First-principles data

Task: estimate the r2SCAN result for interstitial B in alpha-quartz SiO2 (space group P3221) (net spin 0 μB at charge +1 and 1 μB at charge 0, in a metastable form at charge 0) (remark: one charge is never the lowest (negative U); such values missed their lab check).
Answer: E_rel (q = +1, from the q = 0 geometry) 1.71 eV, Huang–Rhys S of the final charge state +1 after a vertical transition at the geometry of charge state 0 66, effective phonon energy ħΩ in charge state +1, along the +1/0 configuration coordinate 22 meV, effective phonon energy ħΩ in charge state 0, along the +1/0 configuration coordinate 22 meV and full width at half maximum of the emission band at 0 K for hole capture at charge 0 0.61 eV

Q: What does HISS give for Se on O's site in monoclinic ZrO2 (space group P21/c) (on the O site with 3 Zr neighbours at a mean 2.09 Å, net spin 0 μB at charge 0 and 1 μB at charge -1) (remark: from an extrapolated curve; such values missed their lab check)?
A: The E_rel (q = -1, from the q = 0 geometry) is 0.73 eV and the Huang–Rhys S of the final charge state -1 after a vertical transition at the geometry of charge state 0 is 15.

Task: estimate the HISS result for C on O's site next to interstitial H in bixbyite In2O3 (space group Ia-3) (net spin 1 μB at charge +2 and 0 μB at charge +1) (remark: it has rearranged away from the named sites; one charge is never the lowest (negative U); such values missed their lab check).
Answer: E_rel (q = +2, from the q = +1 geometry) 1.10 eV, Huang–Rhys S of the final charge state +2 after a vertical transition at the geometry of charge state +1 32, effective phonon energy ħΩ in charge state +2, along the +2/+1 configuration coordinate 31 meV, E_rel (q = +1, from the q = +2 geometry) 1.19 eV, Huang–Rhys S of the final charge state +1 after a vertical transition at the geometry of charge state +2 31 and effective phonon energy ħΩ in charge state +1, along the +2/+1 configuration coordinate 34 meV

Q: What does DD-r2SCAN give for a nearest-neighbor H_i–O_C pair in 4H-SiC (C site with quasi-cubic stacking, spin magnetic moments of 0 μB in the +1 charge state and 1 μB in the 0 charge state, with the +1 state in a metastable atomic configuration) (remark: such values missed their lab check)?
A: The E_rel (q = +1, from the q = 0 geometry) is 0.49 eV, the Huang–Rhys S of the final charge state +1 after a vertical transition at the geometry of charge state 0 is 9.7, the effective phonon energy ħΩ in charge state +1, along the +1/0 configuration coordinate is 45 meV, the E_rel (q = 0, from the q = +1 geometry) is 0.45 eV, the Huang–Rhys S of the final charge state 0 after a vertical transition at the geometry of charge state +1 is 8.7 and the effective phonon energy ħΩ in charge state 0, along the +1/0 configuration coordinate is 45 meV.

Q: What does HISS give for the Co_Y defect in cubic Y2O3 (6-fold O-coordinated Y site, mean distance 2.28 Å, total magnetic moment 3 μB for q = -1 and 2 μB for q = -2, metastable configuration for q = -1) (remark: such values missed their lab check)?
A: The E_rel (q = -1, from the q = -2 geometry) is 1.56 eV and the E_rel (q = -2, from the q = -1 geometry) is 1.59 eV.

Task: estimate the DD-r2SCAN result for S on O's site next to a vacancy of O in beta-Ga2O3 (space group C2/m) (on the O site with 3 Ga neighbours at a mean 1.91 Å and the O site with 3 Ga neighbours at a mean 1.91 Å, net spin 1 μB at charge +1 and 0 μB at charge 0, in a metastable form at charge 0) (remark: one charge is never the lowest (negative U); such values missed their lab check).
Answer: E_rel (q = +1, from the q = 0 geometry) 1.87 eV and E_rel (q = 0, from the q = +1 geometry) 1.34 eV

Task: estimate the r2SCAN result for a nearest-neighbor V_Ga–Hf_In pair in InGaZnO4 (space group #10) (cation-ordered structure, In site coordinated by 6 O, average distance 2.19 Å, total magnetic moment 3 μB for q = +3 and 2 μB for q = +2) (remark: the same atoms are lower as another defect; the spin is unsure; one charge would lose its carrier to a band; from an extrapolated curve; such values missed their lab check).
Answer: E_rel (q = +2, from the q = +3 geometry) 0.53 eV

Q: What does r2SCAN give for a nearest-neighbor V_Zn–In_Zn pair in wurtzite ZnO (overall spin moment 1 μB when the defect charge is 0, 0 μB when it is -1) (remark: such values missed their lab check)?
A: The E_rel (q = 0, from the q = -1 geometry) is 0.26 eV, the Huang–Rhys S of the final charge state 0 after a vertical transition at the geometry of charge state -1 is 5.6, the effective phonon energy ħΩ in charge state 0, along the 0/-1 configuration coordinate is 21 meV, the E_rel (q = -1, from the q = 0 geometry) is 0.29 eV, the Huang–Rhys S of the final charge state -1 after a vertical transition at the geometry of charge state 0 is 6.2 and the effective phonon energy ħΩ in charge state -1, along the 0/-1 configuration coordinate is 24 meV.